DFT results

We ran r²SCAN on orthorhombic Si2N2O (Cmc21, no. 36) (sinoite, axes with c < b < a, shearing (001) in [110], with the rest of the stress tensor relaxed) and found that its strain normal to the plane (at 1.4% shear strain) is 0.0 %, its strain normal to the plane (at 3.5% shear strain) is 0.0 %, its strain normal to the plane (at 7% shear strain) is -0.1 %, its strain normal to the plane (at 10.5% shear strain) is -0.2 %, its strain normal to the plane (at 14% shear strain) is -0.4 % and its strain normal to the plane (at 17.5% shear strain) is -0.6 %.